## FePO3F (Cmc21, no. 36)
r2SCAN+U results
magnetization M: 0.00 μB/atom

## K3Au2F9 (C2/m)
GGA-PBEsol results
magnetization M: 0.00 μB/atom

## Zn2(AsO4)(OH) (P-1)
r2SCAN+rVV10 results
magnetization M: 0.00 μB/atom

## YAgAl (Imm2, no. 44)
r²SCAN results
magnetization M: 0.00 μB/atom

## CdZnS2 (Pna21)
r2SCAN+rVV10 results
magnetization M: 0.00 μB/atom

## TiNb3WC5 (R3m, no. 160)
GGA-PBE results
magnetization M: 0.00 μB/atom

## ZnBe2N2 (P63mc)
GGA-PBEsol results
magnetization M: 0.00 μB/atom

## NiFe5O8 (R-3m, no. 166)
r²SCAN results
magnetization M: 0.43 μB/atom

## GdRu4Sn3 (Im-3m, no. 229)
r²SCAN results
remark: the magnetic order is undecided
magnetization M: 0.88 μB/atom

## ScMo2Al4 (I4/mmm)
r²SCAN results
magnetization M: 0.00 μB/atom

## CsRaI3 (Cmcm)
r2SCAN+rVV10 results
magnetization M: 0.00 μB/atom

## TlFeO2 (R-3c, no. 167)
r2SCAN+U results
magnetization M: 0.00 μB/atom

## CaMnCl4 (Fdd2, no. 43)
r2SCAN+U results
magnetization M: 0.00 μB/atom

## Li3CuBe2Se4 (I-42m, no. 121)
r2SCANh results
magnetization M: 0.00 μB/atom

## CuCN (P63mc)
HSE06 results
magnetization M: 0.00 μB/atom

## Ni4Mn5O14 (P-1, no. 2)
r2SCAN+U results
magnetization M: 0.30 μB/atom

## Cs2AgCrCl6 (R-3m)
r²SCAN results
magnetization M: 0.00 μB/atom

## PbBiTe2Br (P63mc, no. 186)
r2SCAN+rVV10 results
magnetization M: 0.00 μB/atom

## V4OF6 (P4/mmm, no. 123)
r2SCAN+U results
magnetization M: 0.00 μB/atom

## Tl2PdI4Br2 (Pc, no. 7)
r2SCAN+rVV10 results
magnetization M: 0.00 μB/atom

## Rb4CdI6 (Im-3m)
r2SCAN+rVV10 results
magnetization M: 0.00 μB/atom

## InIrS (P21/c, no. 14)
r²SCAN results
magnetization M: 0.00 μB/atom

## RhSbSe (P213, no. 198)
HSEsol results
magnetization M: 0.00 μB/atom

## Sc3Ni2CdAl3 (P-6, no. 174)
r²SCAN results
magnetization M: 0.00 μB/atom